Computed values

Formula; System; Functional; Remark; Bader atomic charge q(Mo) in the electronic ground state [e]; Final-state partial charge on Mo from Bader analysis, including the charge of the core hole [e]; Spread of initial-state Mo 3d5/2 binding-energy shifts over like sites (maximum minus minimum) [eV]
pristine molybdenum (110) substrate; "surface Mo atom (bonded to H and 10 Mo; level with the adsorbate-free surface's top heavy atom; one of 3 alike) beside reacted HCl (split into Cl (on Mo) and H (on Mo)), adsorption density 0.89 nm⁻²"; r²SCAN on r²SCAN+rVV10 geometries; other products may be lower; 0.08; -0.35; 0.08